Computed values

Compound & Method & Remark & Adatom adsorption energy E$_{ads}$ (gas-phase atom as zero, negative if bound) [eV] \\
\hline
single Ru adatom on Cu(111) with Pd in a quarter of its top layer & RPBE & the same calculation in r2SCAN+rVV10 missed its lab check on metal adatoms; the added element's arrangement is assumed & -2.673 \\
single Ir adatom on Ru(0001) with both in-plane lattice constants reduced by 3% & PBEsol & the same calculation in r2SCAN+rVV10 missed its lab check on metal adatoms & -6.588 \\
single Ru adatom on one pseudomorphic layer of Ag grown on Mo(110) & PBEsol & the same calculation in r2SCAN+rVV10 missed its lab check on metal adatoms; the clean slab's structure differs between functionals; the added element's arrangement is assumed & -3.549 \\
Rh self-adatom on Rh(111) with 25 at.% Cu in the outermost layer & PBEsol & the same calculation in r2SCAN+rVV10 missed its lab check on metal adatoms; the added element's arrangement is assumed & -5.068 \\
Ir self-adatom on Ir(111) with 25 at.% W in the outermost layer & PBEsol & the same calculation in r2SCAN+rVV10 missed its lab check on metal adatoms; the added element's arrangement is assumed & -6.911 \\
single W atom adsorbed on Ta(110) & r2SCAN+rVV10 & this method missed its lab check on metal adatoms & -6.522 \\
single Ge atom adsorbed on clean TiN(100) & rev-vdW-DF2 & not checked against measurements & -3.419 \\
single Ru atom adsorbed on Os(0001) & r2SCAN+rVV10 & this method missed its lab check on metal adatoms; functionals disagree on its spin & -5.634 \\
lone Ag atom on otherwise adsorbate-free θ-TaN(0001) with Ta as the outermost layer & RPBE & the same calculation in r2SCAN+rVV10 missed its lab check on metal adatoms & -2.589 \\
a single Cu adatom on W(110) with Pb in a quarter of its top layer & r2SCAN+rVV10 & this method missed its lab check on metal adatoms; the added element's arrangement is assumed & -3.591 \\
single Cl adatom on clean α-Al$_{2}$O$_{3}$(0001) & PBEsol & not checked against measurements & -1.954 \\
single Mo atom adsorbed on Al(111) & RPBE & the same calculation in r2SCAN+rVV10 missed its lab check on metal adatoms; a lower site may have been missed; functionals disagree on its spin & -2.657 \\
a single Cu adatom on one layer of pseudomorphic Cu on Co(0001) & r2SCAN+rVV10 & this method missed its lab check on metal adatoms; the added element's arrangement is assumed & -3.296 \\